Simulation summary

Compound, Space group, Case, Method, Remark, "Surface binding energy per adsorbed N atom with respect to ½ N2 (negative if favourable, not ZPE-corrected) [eV]"
TiSi2, "Fddd, No. 70", "freestanding 0.62-nm-thick (010)-oriented thin film, ordered nitrogen adatoms on the upper surface at 4.9 per nm², 9 atomic planes, both surfaces ending in silicon and cut 0.72 Å above the nearest underlying titanium plane, axes a, b, c in order of increasing length", PBEsol on rescaled r²SCAN geometries, not checked against measurements; partly reconstructed from the ideal cut, -0.48